crystal & case & functional & remark & result \\
\hline
non-crystalline InGaZnO$_4$ & In atom (bonded to 6 O; 3.78 Å from the defect) at an O vacancy (charge 0; the missing O was bonded to 1 In, 1 Ga and 2 Zn; nearest metals Zn at 1.5 Å, Ga at 2.0 Å, Zn at 2.3 Å, In at 2.9 Å and Ga at 3.3 Å) & LAK on r2SCAN geometries & such values missed their lab check, which had only other elements; a learned potential made the glass & nuclear quadrupole interaction constant C_Q(¹¹⁵In) 152 MHz \\
amorphous phase of In-Ga-Zn-O with 5:1:3 cation stoichiometry & In atom (bonded to 5 O at 2.08 to 2.13 Å), pristine, quenched model 4 & r2SCAN with semicore states & such values missed their lab check, which had only other elements; a learned potential made the glass & nuclear quadrupole interaction constant C_Q(¹¹⁵In) 185 MHz \\
amorphous phase of In-Ga-Zn-O with 3:1:2 cation stoichiometry & In atom (bonded to 5 O; to 6 O without the defect; 2.47 Å from the defect) at an O vacancy holding one H (charge +1; as H on metal; the missing O was bonded to 3 In and 1 Zn; nearest metals Zn at 2.0 Å, In at 2.2 Å, In at 2.5 Å, In at 2.5 Å and In at 3.6 Å) & r²SCAN & such values missed their lab check, which had only other elements; a learned potential made the glass & nuclear quadrupole interaction constant C_Q(¹¹⁵In) -162 MHz; electric field gradient asymmetry parameter 0.69 \\
amorphous In2O3 & In atom (bonded to 5 O at 2.07 to 2.38 Å), defect-free, quenched sample 4 & r2SCAN with semicore states & such values missed their lab check, which had only other elements; a learned potential made the glass & nuclear quadrupole interaction constant C_Q(¹¹⁵In) 292 MHz \\
amorphous In-Zn-O with In:Zn = 1:3 & In atom (bonded to 6 O at 2.05 to 2.57 Å), pristine, quenched model 3 & r²SCAN & such values missed their lab check, which had only other elements; a learned potential made the glass & nuclear quadrupole interaction constant C_Q(¹¹⁵In) -296 MHz; electric field gradient asymmetry parameter 0.65 \\
amorphous In-Zn-O with In:Zn = 1:1 & In atom (bonded to 6 O; 3.64 Å from the defect) at interstitial H (charge -1; as a hydroxyl; nearest metals Zn at 2.0 Å, In at 2.4 Å, In at 2.7 Å, In at 2.7 Å and In at 3.0 Å) & r²SCAN & such values missed their lab check, which had only other elements; a learned potential made the glass; metals trap two of the electrons, and in HSE06 such forms are almost never as stable as charge +1 & nuclear quadrupole interaction constant C_Q(¹¹⁵In) -122 MHz; electric field gradient asymmetry parameter 0.79 \\
amorphous phase of In-Ga-Zn-O with 1:3:2 cation stoichiometry & In atom (bonded to 5 O; 3.28 Å from the defect) at interstitial H (charge +1; as a hydroxyl; nearest metals Ga at 2.5 Å, Ga at 2.6 Å, In at 2.9 Å, In at 3.3 Å and Zn at 3.5 Å) & r²SCAN & such values missed their lab check, which had only other elements; a learned potential made the glass; the sign means little, as η is near 1 & nuclear quadrupole interaction constant C_Q(¹¹⁵In) 213 MHz; electric field gradient asymmetry parameter 0.93 \\
amorphous phase of In-Ga-Zn-O with 3:1:1 cation stoichiometry & In atom (bonded to 5 O; 3.68 Å from the defect) at an O vacancy (charge 0; the missing O was bonded to 2 In and 2 Zn; nearest metals In at 1.8 Å, Zn at 2.0 Å, Zn at 2.1 Å, In at 2.4 Å and Zn at 3.2 Å) & HSE06 on r2SCAN geometries & such values missed their lab check, which had only other elements; a learned potential made the glass & nuclear quadrupole interaction constant C_Q(¹¹⁵In) 166 MHz \\
amorphous phase of In-Ga-Zn-O with 5:1:6 cation stoichiometry & In atom (bonded to 6 O; to 5 O without the defect; 3.69 Å from the defect) at an O vacancy holding one H (charge -1; as H on metal; the missing O was bonded to 1 In, 1 Ga and 1 Zn; nearest metals In at 1.7 Å, In at 2.0 Å, In at 2.3 Å, Zn at 2.3 Å and Zn at 3.7 Å) & r²SCAN & such values missed their lab check, which had only other elements; a learned potential made the glass; the structure isn't a minimum in HSE06; metals trap two of the electrons, and in HSE06 such forms are almost never as stable as charge +1 & nuclear quadrupole interaction constant C_Q(¹¹⁵In) -143 MHz; electric field gradient asymmetry parameter 0.30 \\
amorphous In-Ga-Zn oxide (In:Ga:Zn = 4:2:3) & In atom (bonded to 6 O; 3.76 Å from the defect) at interstitial H (charge -1; as a hydroxyl; nearest metals In at 2.6 Å, In at 2.7 Å, In at 3.0 Å, Zn at 3.0 Å and In at 3.2 Å) & HSE06 on r2SCAN geometries & such values missed their lab check, which had only other elements; a learned potential made the glass; metals trap two of the electrons, and in HSE06 such forms are almost never as stable as charge +1 & nuclear quadrupole interaction constant C_Q(¹¹⁵In) -218 MHz \\
amorphous phase of In-Ga-Zn-O with 4:1:1 cation stoichiometry & In atom (bonded to 6 O; 3.97 Å from the defect) at an O vacancy holding one H (charge -1; as H on metal; the missing O was bonded to 1 In and 2 Ga; nearest metals Zn at 1.7 Å, In at 1.8 Å, In at 2.3 Å, In at 2.4 Å and Ga at 3.5 Å) & r²SCAN & such values missed their lab check, which had only other elements; a learned potential made the glass; metals trap two of the electrons, and in HSE06 such forms are almost never as stable as charge +1 & nuclear quadrupole interaction constant C_Q(¹¹⁵In) -179 MHz; electric field gradient asymmetry parameter 0.88 \\
amorphous In-Zn oxide (In:Zn = 2:1) & In atom (bonded to 6 O; 3.61 Å from the defect) at interstitial H (charge -1; as H on metal; nearest metals Zn at 1.6 Å, Zn at 1.7 Å, In at 3.0 Å, Zn at 3.3 Å and In at 3.4 Å) & LAK on r2SCAN geometries & such values missed their lab check, which had only other elements; a learned potential made the glass; usually not the lowest form at this charge & nuclear quadrupole interaction constant C_Q(¹¹⁵In) -227 MHz \\
amorphous In-Ga-O with In:Ga = 1:2 & In atom (bonded to 5 O; 2.69 Å from the defect) at an O vacancy (charge +2; the missing O was bonded to 2 In and 1 Ga; nearest metals Ga at 2.1 Å, In at 2.4 Å, In at 2.7 Å, Ga at 3.0 Å and Ga at 3.4 Å) & LAK on r2SCAN geometries & such values missed their lab check, which had only other elements; a learned potential made the glass; the sign means little, as η is near 1 & nuclear quadrupole interaction constant C_Q(¹¹⁵In) 369 MHz \\
amorphous In-Ga-Zn oxide (In:Ga:Zn = 2:1:1) & In atom (bonded to 4 O; 3.13 Å from the defect) at an O vacancy (charge +2; the missing O was bonded to 2 In and 1 Zn; nearest metals In at 2.2 Å, Zn at 2.4 Å, In at 2.4 Å, In at 3.1 Å and Zn at 3.2 Å) & LAK on r2SCAN geometries & such values missed their lab check, which had only other elements; a learned potential made the glass & nuclear quadrupole interaction constant C_Q(¹¹⁵In) -194 MHz \\
amorphous In-Zn-O with In:Zn = 1:2 & In atom (bonded to 6 O; 2.78 Å from the defect) at interstitial H (charge -1; as a hydroxyl; nearest metals Zn at 2.4 Å, In at 2.4 Å, In at 2.8 Å, Zn at 3.0 Å and In at 3.0 Å) & HSE06 on r2SCAN geometries & such values missed their lab check, which had only other elements; a learned potential made the glass; it may ionize in a larger cell; metals trap two of the electrons, and in HSE06 such forms are almost never as stable as charge +1 & nuclear quadrupole interaction constant C_Q(¹¹⁵In) -154 MHz \\
amorphous phase of In-Ga-Zn-O with 10:1:1 cation stoichiometry & In atom (neighbours O at 2.12, 2.18, 2.19, 2.19 and 2.44 Å; H at 1.78 Å; nearest metal Ga at 3.19 Å; 1.78 Å from the defect) at interstitial H (charge -1; as H on metal; nearest metals In at 1.8 Å, In at 2.0 Å, Ga at 3.2 Å, In at 3.3 Å and Zn at 3.5 Å) & r²SCAN & such values missed their lab check, which had only other elements; a learned potential made the glass; usually not the lowest form at this charge & nuclear quadrupole interaction constant C_Q(¹¹⁵In) -220 MHz; electric field gradient asymmetry parameter 0.66 \\